First-principles data

We ran r2SCAN+rVV10 on Ba3Mg2Sb4 in C2/m (remark: without LO-TO splitting) and found that its highest zone-center phonon is 244 cm-1.
We ran r2SCAN+U on FeAl₂TeO₈ in #65 (at 300 K) and found that its lattice thermal conductivity is 39 W/(m K), its isotopically pure lattice thermal conductivity is 40 W/(m K), its lattice thermal conductivity in 100 nm grains is 20 W/(m K), its lattice thermal diffusivity is 13 mm²/s, its isochoric heat capacity is 2.91 MJ/(m³ K) and its heat capacity weighted anharmonic linewidth percent of frequency is 0.65.
When kagome-staircase Mn₃V₂O₈ (at 600 K) is calculated with r2SCAN+U, the lattice thermal conductivity is 2.3 W/(m K), the isotopically pure lattice thermal conductivity is 2.3 W/(m K), the lattice thermal conductivity in 100 nm grains is 1.9 W/(m K), the lattice thermal diffusivity is 0.71 mm²/s, the isochoric heat capacity is 3.21 MJ/(m³ K) and the heat capacity weighted anharmonic linewidth percent of frequency is 6.0.
When holes in Mg2PN3 in Cmc21 is calculated with HSE06+SOC, the Seebeck coefficient at 600 K (doping 1e+18 per cm³) is 691 μV/K, the Seebeck coefficient at 600 K (doping 1e+19 per cm³) is 493 μV/K, the Seebeck coefficient at 600 K (doping 1e+20 per cm³) is 298 μV/K and the Seebeck coefficient at 600 K (doping 1e+21 per cm³) is 129 μV/K.